First-principles data

CaIrGe (P4/nmm) by r2SCAN meta-GGA → first-neighbor distance r(Ir–Ge) 2.51 angstrom, first-neighbor distance r(Ca–Ir) 3.06 angstrom
C18H12F3NO3 (P-1) by r2SCAN+rVV10 → first-neighbor distance r(C–H) 1.08 angstrom, first-neighbor distance r(C–O) 1.20 angstrom, dNN(C–C) 1.34 angstrom, first-neighbor distance r(C–F) 1.35 angstrom, first-neighbor distance r(C–N) 1.37 angstrom